PET-OMat-S (machine-learned potential) gives P3 Y2 Zr1 (space group I4/mmm, no. 139) (-1% biaxial strain in the (001) plane) a volume per atom of 20.7 Å^3/atom.
EAM (force field) gives Ag1 Ni1 Ti4 (space group Cmmm, no. 65) (remark: doubtful: it relaxed to a cell whose proportions differ from the given one's by over 8%) a volume per atom of 16.8 Å^3/atom.